Computed values

Task: estimate the r2SCAN meta-GGA result for YPd2Tl3 [P6/mmm].
Answer: volume 23 Å³ per atom

Q: What does DFT (PBEsol) give for FeCSi [C2/m] (lattice fixed to that of FeBSi)?
A: The density of states N(E) averaged over approximately E_F ± 0.2 eV is 0.645 states/eV per atom, the spin polarisation of the electronic states near the Fermi level is -47.13 % and the highest spin magnetic moment among all atomic sites is 0.424 Bohr magnetons.

Task: estimate the DFT (PBEsol) result for YGe2TaO8 [I-4m2].
Answer: unit-cell parameter a 6.777 Å, c lattice constant 6.235 Å, theoretical density 6.299 g cm⁻³, nearest-neighbor distance averaged over all atoms 1.832 Å, shortest Y nearest-neighbour distance 2.208 Å and largest Y–ligand distance in the first coordination shell 2.384 Å

Task: estimate the DFT (PBEsol) result for Nb2FeCa3O9 [P-3m1] (remark: doubtful: the run may have ended in a false, metastable or unconverged electronic or spin state).
Answer: density of states N(E) averaged over approximately E_F ± 0.4 eV 0.160 states/eV per atom, spin polarisation of the electronic states near the Fermi level -86.23 % and highest spin magnetic moment among all atomic sites 3.567 Bohr magnetons

Q: What does RPA@r2SCAN give for Rh3Ta2 [I4/mmm] (remark: doubtful: it includes the strain energy of another functional's geometry)?
A: The formation energy is -0.5 eV/atom.

Q: What does r2SCAN-L give for Zr3Ti3Pb2 [P-6m2]?
A: The formation energy is -0.1 eV/atom.

Task: estimate the DFT (PBEsol) result for MgSnHfN [Cmcm] (remark: doubtful: it includes the strain energy of another functional's geometry).
Answer: formation energy -0.3 eV/atom

Q: What does DFT (PBEsol) give for Ga4InIrLa [P4/mmm]?
A: The density of states N(E) averaged over approximately E_F ± 0.2 eV is 0.323 states/eV per atom.